Computed values

## RbO4I (I41/a), (001) surface, 12.9 Å film
PBEsol results
E_vac − E_VBM: 7.58 eV

## Ge2Si3 (C2/c), (001) surface, 15.5 Å film, hydrogen-capped
r2SCAN results
E_vac − E_VBM: 4.75 eV

## HfGeO4 (P21212, orthorhombic), (001) facet, 11.0 Å slab
PBEsol results
E_vac − E_VBM: 4.16 eV

## HfSeH2 (R-3m, rhombohedral), 2D slab, 1L
HSE06+D3 results
E_vac − E_VBM: 5.98 eV

## Bi3GaO6 (P21/c, monoclinic), (001) facet, 16.2 Å slab
PBEsol results
remark: doubtful: the cells may differ in a second way, such as a distortion that only some of them made, so their differences needn't come from the stated change
E_vac − E_VBM: 5.01 eV

## hexagonal K3Bi (P63/mmc, hexagonal), (0001) facet, 10.9 Å slab
MS1 results
E_vac − E_VBM: 2.38 eV

## RbScS2 (R-3m, rhombohedral), (11-20) facet, 7.6 Å slab
WC results
E_vac − E_VBM: 4.18 eV

## Pb4O2SBr2 (C2/m, monoclinic), (010) facet, 4.1 Å slab
HISS results
E_vac − E_VBM: 5.97 eV

## KGdTe4 (P4/nbm, tetragonal), (100) facet, 6.7 Å slab
PBEsol results
E_vac − E_VBM: 4.93 eV

## Rb2LiAlH6 (Fm-3m), (110) surface, 8.4 Å film
HISS results
E_vac − E_VBM: 5.28 eV

## CsKCd2Sb2 (P-3m1, trigonal), (11-20) facet, 7.2 Å slab
HSE06 results
E_vac − E_VBM: 4.06 eV

## Cd2HgS2Te (Imm2, orthorhombic), (010) facet, 12.9 Å slab
MGGAC results
E_vac − E_VBM: 5.55 eV

## CsSnSbBr6 (P312, trigonal), (11-20) facet, 11.2 Å slab
r2SCAN results
E_vac − E_VBM: 6.48 eV

## HfPtS3Se, sheet
PBEsol results
remark: doubtful
E_vac − E_VBM: 6.06 eV

## YTlSSe (P63mc, hexagonal), (11-20) facet, 6.0 Å slab
HSE06 results
E_vac − E_VBM: 4.70 eV

## In2Te5 (C2/m, monoclinic), 2D slab, 1L
LDA results
E_vac − E_VBM: 5.17 eV

## Ca2CrN3 (P-1, triclinic), (100) facet, 14.1 Å slab
TASK results
E_vac − E_VBM: 1.91 eV

## NaICl2 (P63/mmc, hexagonal), (10-10) facet, 15.2 Å slab
HSEsol results
E_vac − E_VBM: 6.84 eV

## Ca3N2 (P-3m1, trigonal), (10-11) facet, 14.8 Å slab
TASK results
E_vac − E_VBM: 1.83 eV

## anticotunnite Li2S, (010) facet, 3.8 Å slab
HSE06 results
E_vac − E_VBM: 4.93 eV

## Ba2Zr3O8 (C2/m, monoclinic), (110) facet, 17.2 Å slab
HSE06 results
E_vac − E_VBM: 5.96 eV

## Zn6Se5Te (P31m, trigonal), (10-10) facet, 12.1 Å slab
HSE06 results
E_vac − E_VBM: 6.22 eV

## SrAu2SnS4 (I222, orthorhombic), (100) facet, 6.5 Å slab
vdW-DF2 results
E_vac − E_VBM: 6.14 eV

## NbVO5 (P4/nmm, tetragonal), (100) facet, 10.2 Å slab
r2SCAN results
E_vac − E_VBM: 7.65 eV

## NaLiZnSe2 (C2/m, monoclinic), (110) facet, 11.4 Å slab
r2SCAN results
E_vac − E_VBM: 5.29 eV

## Mg2ZnTe3 (Cc), (010) surface, 20.1 Å film
PBEsol results
E_vac − E_VBM: 5.66 eV

## K2SrCd2O4 (C2/m, monoclinic), (010) facet, 7.4 Å slab
r2SCAN+D3(BJ)-ATM results
E_vac − E_VBM: 4.07 eV

## PdSeO3, 2D slab
PBEsol results
E_vac − E_VBM: 4.80 eV

## AgAlS2 (Pna21, orthorhombic), (100) facet, 16.4 Å slab
r2SCAN results
E_vac − E_VBM: 6.19 eV

## Al2Si2O7 (C2/m, monoclinic), (010) facet, 8.1 Å slab
r2SCAN results
E_vac − E_VBM: 7.82 eV

## MgCdSSe (Pmn21), (110) surface, 10.8 Å film
sX-LDA results
E_vac − E_VBM: 6.70 eV

## AgOF (C2/m, monoclinic), (010) facet, 9.6 Å slab
r2SCAN-L results
E_vac − E_VBM: 5.53 eV